Simulation summary

compound	space group	functional	direction-averaged linear CTE at room temperature (MLIP) [ppm/°C]	average Grüneisen parameter at room temperature from a machine-learning potential	thermal pressure coefficient at room temperature from a machine-learning potential [MPa/K]	a-axis CTE at room temperature (MLIP) [ppm/°C]	linear thermal expansion coefficient along the b axis at room temperature from a machine-learned potential [ppm/°C]	thermal expansion coefficient along the c axis at room temperature from a machine-learned potential [ppm/°C]
orthorhombic KBaBi	Pnma	a learned potential, quasi-harmonic to first order, on a structure that the potential relaxed and DFT didn't	22.8	1.43	1.41	20.5	27.4	20.6